Calculated properties

[DFT-r2SCAN] NiCo7 (P-6m2, hexagonal): density = 9.21 g/cm^3, E_hull (compound itself excluded from the hull) = 19 meV/atom, E_coh = 4.71 eV atom⁻¹, D(E_F) = 0.74 per eV per atom
[DFT-r2SCAN] Ta4InTe8 (R3m, rhombohedral): density = 8.47 g/cm^3, E_hull (compound itself excluded from the hull) = 11 meV/atom, E_coh = 4.43 eV atom⁻¹
[DFT-r2SCAN] ScHfPt2 (Fm-3m): density = 14.15 g/cm^3, E_hull (compound itself excluded from the hull) = 113 meV/atom, E_coh = 6.60 eV atom⁻¹, D(E_F) = 0.75 per eV per atom
[DFT-PBEsol] PbTlZr16C8Te6 (Amm2, orthorhombic): density = 7.99 g/cm^3, E_hull (compound itself excluded from the hull) = 29 meV/atom, D(E_F) = 0.29 per eV per atom
[r2SCAN+rVV10] CaBiGeOHSe3 (C2/m, monoclinic): density = 5.53 g/cm^3, E_hull (compound itself excluded from the hull) = 97 meV/atom, E_coh = 3.80 eV atom⁻¹
[DFT-r2SCAN] AlHg2NaO4 (P42/mcm, tetragonal): density = 5.87 g/cm^3, E_hull (compound itself excluded from the hull) = 149 meV/atom, E_coh = 3.57 eV atom⁻¹
[DFT-r2SCAN] Y2RhAs2 (P63/mmc): density = 6.51 g/cm^3, E_hull (compound itself excluded from the hull) = 92 meV/atom, E_coh = 5.28 eV atom⁻¹, D(E_F) = 0.56 per eV per atom
[DFT-r2SCAN] TcMnSi14N32 (P-1, triclinic): density = 4.56 g/cm^3, E_hull (compound itself excluded from the hull) = 415 meV/atom, E_coh = 5.24 eV atom⁻¹
[DFT-r2SCAN] ximengite (bismuth phosphate): density = 5.51 g/cm^3, E_hull (compound itself excluded from the hull) = 10 meV/atom, E_coh = 4.92 eV atom⁻¹; vs experimental value: density = 5.534 g/cm³ (ximengite, X-ray)
[DFT-r2SCAN] MnHfAs2 (P-3m1, trigonal): density = 8.35 g/cm^3, E_hull (compound itself excluded from the hull) = -35 meV/atom, E_coh = 4.69 eV atom⁻¹, D(E_F) = 0.34 per eV per atom
[r2SCAN+U] Ni5O8 (R-3m, rhombohedral): density = 5.25 g/cm^3, E_hull (compound itself excluded from the hull) = 59 meV/atom
[r2SCANh] Al7GaLa7PbO24 (P1, triclinic): density = 6.91 g/cm^3
[DFT-r2SCAN] Ta2ZrSc2C4 (R-3m, rhombohedral): density = 8.18 g/cm^3, E_hull (compound itself excluded from the hull) = 3 meV/atom, E_coh = 7.50 eV atom⁻¹, D(E_F) = 0.33 per eV per atom
[DFT-r2SCAN] Co3Ti2Si (R-3m, rhombohedral): density = 6.89 g/cm^3, E_hull (compound itself excluded from the hull) = 107 meV/atom, E_coh = 5.19 eV atom⁻¹, D(E_F) = 0.70 per eV per atom
[r2SCAN-L] Al2Rh3Ti (Cmmm, orthorhombic): density = 8.16 g/cm^3
[BEEF-vdW] Mg3Sc (I-43m, cubic): density = 2.08 g/cm^3, E_hull (compound itself excluded from the hull) = 37 meV/atom, D(E_F) = 0.76 per eV per atom
[r2SCAN+rVV10] MoBi14YAs8S12 (Cm, monoclinic): density = 7.26 g/cm^3, E_hull (compound itself excluded from the hull) = 136 meV/atom, E_coh = 3.30 eV atom⁻¹
[DFT-r2SCAN] MnAgTeO6 (P-31c, trigonal): density = 6.08 g/cm^3, E_hull (compound itself excluded from the hull) = 6 meV/atom, E_coh = 3.98 eV atom⁻¹, D(E_F) = 0.29 per eV per atom
[r2SCAN+rVV10] HfCuBa2PO3 (P4/nmm, tetragonal): density = 7.31 g/cm^3, E_hull (compound itself excluded from the hull) = 121 meV/atom, E_coh = 5.96 eV atom⁻¹
[r2SCAN+rVV10] gallium(III) telluride (Ga2Te3) (P42/n, tetragonal): density = 5.32 g/cm^3, E_hull (compound itself excluded from the hull) = 68 meV/atom, E_coh = 3.03 eV atom⁻¹; vs experimental value: Ga2Te3 (F-43m): cohesive energy = 3.04 eV per atom (heats of formation); Ga2Te3 (α, F-43m): density = 5.57 g/cm³ (300 K)
[r2SCAN+rVV10] laurionite-type barium hydroxide iodide: density = 4.75 g/cm^3, E_hull (compound itself excluded from the hull) = -66 meV/atom, E_coh = 4.31 eV atom⁻¹
[DFT-PBEsol] Sc3CsTe4 (P-3m1, trigonal): density = 5.46 g/cm^3, E_hull (compound itself excluded from the hull) = 7 meV/atom, D(E_F) = 0.39 per eV per atom
[r2SCAN+rVV10] ordered In0.75Al0.25Sb0.5As0.5 (Pm, monoclinic): density = 5.36 g/cm^3, E_coh = 3.22 eV atom⁻¹
[DFT-r2SCAN] HfSc3N (R-3m, rhombohedral): density = 5.75 g/cm^3, E_hull (compound itself excluded from the hull) = 23 meV/atom, E_coh = 5.51 eV atom⁻¹, D(E_F) = 0.62 per eV per atom